Simulation summary

compound  space group  system  method  remark  result
clean Si(001)-(2×1)  -  reaction Al (second layer) + Si (top layer) → Al (top layer) + Si (second layer) (direct exchange between the top two layers; the two bonded atoms swap places directly, with no adatom or vacancy to help), in-plane supercell area 2.36 nm²  RPBE//r2SCAN+rVV10  not checked against measurements  activation energy Ea 1.24 eV; Eb,rev from an intermediate state 1.61 eV
wurtzite Al₀.₆₇Sc₀.₃₃N doped with 16.7% B on the cation sites  -  zero external stress, random alloy modelled by one Al₂₄Sc₁₆B₈N₄₈ SQS, no domain walls  DFT-r2SCAN  the same calculation in r2SCAN+rVV10 missed its lab check  d33 19.4 pm/V; d31 -6.7 pm/V; d15 -1.6 pm/V; thin-film piezoelectric coefficient d33,f along c, substrate-clamped 11.47 pm/V
monoclinic ZrO2  P21/c  interstitial C, charge +1, spin 1/2, about C1 symmetry, nucleus: O with 3 Zr at 2.02 to 2.13 Å, 2.56 Å from the atom with the most spin  DD-PBE0 on HSE06 geometries  this charge is never the stable one; the sign means little, as η is near 1  e²qQ/h for ¹⁷O -0.76 MHz
amorphous SiO₂ surface with an OH density of 4.1 nm⁻²  -  reaction O-H* + SiH3Cl → O-SiH3* + HCl, 1.45 nm² periodic slab, gas held at 10 Pa  transition-state theory on optB88-vdW//r2SCAN+rVV10  r2SCAN+rVV10 missed its lab check on sticking probabilities; one patch of a glass that a learned potential made; the adsorbed and transition states count from slightly different forms of the surface; the reference surface relaxed to a lower form; the slab has a lower form  log10 of the net rate per site in s⁻¹ at 150 °C, ignoring competing reactions -5.6; log10 of the net rate per site in s⁻¹ at 250 °C, ignoring competing reactions -4.5; log10 of the net rate per site in s⁻¹ at 350 °C, ignoring competing reactions -3.7; log10 of the net rate per site in s⁻¹ at 450 °C, ignoring competing reactions -3.1
orthorhombic titanium disilicide (TiSi₂)  Fddd  Cᵢ diffusion, a < b < c setting, along [001], the slowest diffusion direction  r2SCAN+rVV10 + harmonic transition-state theory on rescaled r2SCAN geometries and vibrations  not checked against measurements; the barrier for three-dimensional diffusion is at rougher settings  log10 of the diffusion coefficient in m²/s at 100 °C -21.2; log10 of the diffusion coefficient in m²/s at 400 °C -14.7; log10 of the diffusion coefficient in m²/s at 800 °C -11.6; activation energy for diffusion from the Arrhenius slope at 400 °C 1.09 eV; base-10 logarithm of the Arrhenius prefactor for diffusion in m²/s at 400 °C -6.5
zinc-blende boron monophosphide  F-43m  point defect O_{P}, neutral charge state, 1 unpaired electron, defect concentration 1 × 10²⁰ cm⁻³  r2SCAN + T-matrix and Boltzmann transport  this method missed its lab check; leaves out scattering by the defect's spin or reorientation  mode-averaged phonon-defect scattering rate at 1.5 THz with only the interatomic force constants (IFCs) perturbed 0.067 ns⁻¹; mode-averaged phonon-defect scattering rate at 2 THz with only the interatomic force constants (IFCs) perturbed 0.22 ns⁻¹; mode-averaged phonon-defect scattering rate at 3 THz with only the interatomic force constants (IFCs) perturbed 1.2 ns⁻¹; mode-averaged phonon-defect scattering rate at 4 THz with only the interatomic force constants (IFCs) perturbed 4.9 ns⁻¹; mode-averaged phonon-defect scattering rate at 6 THz with only the interatomic force constants (IFCs) perturbed 58 ns⁻¹; mode-averaged phonon-defect scattering rate at 8 THz with only the interatomic force constants (IFCs) perturbed 82 ns⁻¹
RP-structured Sr₂TiO₄  -  (001)-oriented film under +1% biaxial strain, space group I4/mmm, axes of the ideal Ruddlesden-Popper cell with a ≤ b, single domain, 0 K, constant strain  r2SCAN+rVV10 with PBEsol's Born charges and ε∞  this method missed its lab check  mean zero-frequency dielectric permittivity ε(0) 90.0; out-of-plane static dielectric constant 17.9; total (electronic + ionic) dielectric constant along a 126; zero-frequency dielectric constant for E ∥ b 126; static dielectric tensor component εcc 17.9
alpha-aluminum(III) oxide  R-3c  point defect Os_{Al}, total magnetic moment 1 μB for q = -4 and 2 μB for q = -5, metastable configuration at q = -4  DFT-r2SCAN  one charge is never the lowest (negative U); the same atoms are lower as another defect; an unsure charge correction  ΔQ in the one-dimensional configuration coordinate diagram (-4/-5) 4.02 amu^½ Å; max. atomic displacement, -4/-5 0.25 Å
Ta  Im-3m  Y on Ta's site at the top of the slip by 1/2[1-11] on (110)  RPBE on r2SCAN geometries  not checked against measurements  E_seg at the site nearest the fault plane, negative for binding -0.508 eV
amorphous InGaZnO4 (cooled at 270 K/ps)  -  Zn atom (bonded to 4 O; 3.03 Å from the defect) at interstitial H (charge +1; as a hydroxyl; nearest metals In at 2.4 Å, In at 2.6 Å, Zn at 2.8 Å, Zn at 2.8 Å and Ga at 2.8 Å)  HSE06 on r2SCAN geometries  such values missed their lab check; a learned potential made the glass  zinc-67 quadrupolar coupling C_Q 25.2 MHz
In₂O₃ in the amorphous phase  -  O atom (of a hydroxyl; neighbours In at 2.12 Å (which has 6 O), In at 2.31 Å (6 O); H at 0.988 Å; 0.99 Å from the defect) at interstitial H (charge -1; as a hydroxyl; nearest metals In at 2.6 Å, In at 2.6 Å, In at 2.8 Å, In at 2.9 Å and In at 3.0 Å)  r2SCAN ΔSCF  a learned potential made the glass; it may ionize in a larger cell; metals trap two of the electrons, and in HSE06 such forms are almost never as stable as charge +1; includes a lasting rearrangement of the glass; without the cell's charged background, about 0.2 eV higher per unit of positive charge  EB(O 1s) − ⟨EB(O 1s, defect-free film)⟩ 0.98 eV
amorphous HfO₂ surface with an OH density of 6.7 nm⁻²  -  diethyl disulfide adsorbed, in-plane cell area 1.19 nm²  transition-state theory on r2SCAN+rVV10  not checked against measurements; one patch of a glass that a learned potential made  Arrhenius E_des for intact molecular desorption at 250 °C 1.14 eV; log10(ν_des / s⁻¹) for desorption of the intact molecule at 250 °C 17.3; log10(k_des/s⁻¹) for molecular desorption at 150 °C 3.6; log10(k_des/s⁻¹) for molecular desorption at 250 °C 6.3; log10(k_des/s⁻¹) for molecular desorption at 350 °C 8.0; log10(k_des/s⁻¹) for molecular desorption at 450 °C 9.3
surface reaction CH₂OH_ads → CH₂_ads + OH_ads at the Ni/Si-terminated (111) surface of NiSi  -  -  harmonic transition-state theory on optB88-vdW//rev-vdW-DF2  the same calculation in rev-vdW-DF2 missed its lab check on barriers  log10 k_fwd (s⁻¹) at 200 °C 7.3; log10 k_fwd (s⁻¹) at 300 °C 8.3; log10 k_fwd (s⁻¹) at 400 °C 9.0; base-10 logarithm of the per-site reverse rate constant in s⁻¹ at 300 °C and unit coverages -7.1
cubic carbon (C)  Fd-3m  As_C at the (111) intrinsic stacking fault, charge state +1  PBEsol on rescaled r2SCAN geometries (VASP)  not checked against measurements  E_seg at the site nearest the fault plane, negative for binding -0.438 eV
HfO₂:(La,Ta) in the polar Pca2₁ phase, on 6.25% and 6.25% of cation sites respectively  -  (001)-oriented film, ε = +2% (biaxial), one Hf₂₈La₂Ta₂O₆₄ special quasirandom structure, monodomain, x1 along the long cell axis, x3 along P referenced to fluorite  DFT (LDA)  not checked against measurements  elastic stiffness coefficient c44 (Voigt notation) 87 GPa; elastic stiffness coefficient c55 (Voigt notation) 76 GPa; elastic stiffness coefficient c66 (Voigt notation) 110 GPa
wurtzite zinc monoxide  P6₃mc  (F_{O} + Cu_{Zn}) complex, charge +1, spin 1/2, about Cs symmetry, nucleus: O with 4 Zn at 1.97 to 1.98 Å, 5.05 Å from the atom with the most spin  DFT-HSE06  -  ¹⁷O isotropic hyperfine coupling constant -1.36 MHz; A_dip(¹⁷O) (A∥ = A_iso + 2A_dip) -0.64 MHz; e²qQ/h for ¹⁷O -0.41 MHz; η 0.08; Voronoi spin population of the atom 0.003 electrons; atomic p spin population ρp (PAW sphere) 0.003 electrons
ZB indium monophosphide  -  (V_{P} + V_{In}) complex, charge -1, spin 1/2, about C3v symmetry, nucleus: In with 3 P at 2.53 to 2.54 Å, with the most spin, mean of 3 alike  DFT-HSE06  this charge is never the stable one  Voronoi spin population of the atom 0.207 electrons; s-orbital spin population in the atom's PAW sphere 0.017 electrons; atomic p spin population ρp (PAW sphere) 0.091 electrons; Nd↑ − Nd↓ in the atom's PAW sphere 0.004 electrons
a regular Si-Si bond near the interface of Si4O5N2 on Si(001)  -  1.0 Å into the Si from interface 1, total charge +1, reaction: among the atoms of Si-H-Si, a step that breaks Si-H and Si-H and forms Si-Si and O-H  HISS + transition-state theory with a kT/h prefactor  one path at one site in one model; a more direct path may be much lower; the products have a lower arrangement; not checked against measurements  log10(k_rev/s⁻¹) with zero-point energy correction at 125 °C 4.4; log10(k_rev/s⁻¹) with zero-point energy correction at 400 °C 8.1
Mn-substituted m-phase Hf₀.₅Zr₀.₅O₂ (P21/c) with a Mn cation fraction of 9.38% and a compensating O-vacancy fraction of 4.69%  -  no applied stress, one SQS realization with cell contents Zr₁₅Hf₁₄Mn₃O₆₁  DFT-PBEsol  not checked against measurements  energy relative to the polar orthorhombic Pca2_1 phase -45.4 meV per formula unit
perovskite SrTiO3 with 4 Ca for Sr in 8 formula units  -  one quasi-random cell, (110) film at +2% biaxial strain, space group P1  r2SCAN+rVV10  not checked against measurements; for one orientation of the dopants  mean distance between strontium and its coordinating neighbours 2.701 Å; d_min of Sr bonds 2.471 Å; Sr-site ECoN 10.2; maximum displacement d_max of Sr from its ideal site 0.20 Å; mean distance between calcium and its coordinating neighbours 2.534 Å; d_min of Ca bonds 2.370 Å
model native oxide of Cu: Cu₂O(100), bridging OH coverage 5.6 per nm²  -  reaction O-H* + RuO4 → O-RuO3(OH)*, in-plane cell area 1.43 nm²  HSE06-D3(BJ)//r2SCAN+rVV10  not checked against measurements  final-state energy with products adsorbed, relative to reactants at infinite separation -1.70 eV
gas-phase reaction RuO4 + Si(OH)3(Si(OH)3) → RuO2(OSi(OH)3)2  -  second reactant: a molecular model of an oxygen vacancy, which is an Si-Si bond; surface modeled: silica  r2SCAN-D4//ωB97X-D3(BJ)  not checked against measurements  molar reaction enthalpy ΔrH at T = 298 K -410.3 kJ mol⁻¹
Si₀.₅Ge₀.₅(100)-(2×1), with one H on each dimer atom  -  etch step (*Si)2(*SiH)GeH + Cl2(g) → (*Si)2GeHCl + *SiHCl (Cl2 breaking the Ge-Si dimer bond), initial first coordination shell of one Ge: H at 1.54 Å and Si at 2.40, 2.41, 2.44 Å, in-plane cell area 1.22 nm²  r2SCAN+rVV10  one random arrangement of the alloy  zero-point energy correction to the activation barrier, relative to the adsorbed state 0.00 eV; change in zero-point energy from the separated reactants to the transition state 0.00 eV; zero-point correction to the adsorption energy before reaction 0.01 eV; change in zero-point energy from the separated reactants to the product 0.05 eV
a free-standing (001) film of 6 cation layers cut from β (C2/m) Ga2O3  -  indexed on a 12.2 × 3.0 × 5.8 Å cell, 2×1 cell, with 2 HF taken up on each face per 37 Å² cell  PBEsol on r2SCAN+rVV10 geometries  not checked against measurements; sensitive to the arrangement of H  absolute vacuum-level difference between the two surfaces 0.00 eV